DFT results

crystal	space group	system	theory	remark	result
SnSi₁₁	P4̄m2	neutral silicon vacancy defect (site 5 of 6), calculated in a cell of 24 atoms	DFT (PBEsol)	-	calculated gap between filled and empty levels 0.000 eV
W3MoO12	Pmm2	Ta substituting for W (site 2 of 2), 1 in 6	r²SCAN+rVV10	doubtful: it includes the strain energy of another functional's geometry	substitution energy -0.71 eV
anti-NiAs-type NbN(101̄0) surface	-	10.3 Å thick film	BLYP	-	density of states within about 0.2 eV of the Fermi level 0.519 states/eV per atom
InSbTe₃	-	arsenic substitutional on tellurium (next to 3 In and 3 Sb) in a sheet, 1 in every 12 substituted	PBE+D3(BJ)	doubtful: it includes the strain energy of another functional's geometry	substitution energy 0.81 eV
ScIn₂GaN₄	P3m1	neutral gallium-on-scandium antisite, 32-atom supercell, elemental reference states	SevenNet-0 (machine-learned potential)	-	defect formation energy 2.63 eV
ordered AlP₀.₁₂₅As₀.₈₇₅	Cm	-	MACE-MPA-0 (machine-learned potential)	-	volume 23.0 Å³/atom
RuCuAl₄(100) surface	I422	12.0 Å thick film	DFT (PBE)	-	mean distance to the nearest neighbour 2.512 Å; distance between the film's outermost nuclei 10.28 Å; shortest distance between two atoms 2.454 Å
MoSSe	P-3m1	sheet, 3 layers	PBE+D3(BJ)	-	cleavage energy 0.56 J/m2
FeS	P4/nmm	sheet, 1 layer	DFT-LDA	-	density of states within about 0.2 eV of the Fermi level 0.477 states/eV per atom
BiSb₃Te₆	P1	neutral tellurium vacancy defect (site 2 of 6), 30-atom supercell, elemental reference states	r²SCAN+D3(BJ)	-	defect formation energy 1.60 eV
Sb2S3	C2/m	sheet, 2 layers	revPBE+D3(BJ)	-	electron affinity 4.97 eV
Pt₂Si₃C₃Sn₂	P3m1	nitrogen substitutional on carbon (next to 1 Si), 1 in every 12 substituted	r2SCAN meta-GGA	-	substitution energy -2.66 eV